formula	space group	method	abs(CQ) for Ge [MHz]	highest NQR transition frequency for Ge [MHz]	main component Vzz of the EFG tensor at Mo [×10²¹ V/m²]	EFG asymmetry parameter η at the Mo site	abs(CQ) for Mo [MHz]	highest NQR transition frequency for Mo [MHz]
HfGeMoO6	P42nm	r²SCAN+U	8.29	1.38	-17.5	0.69	9.31	2.59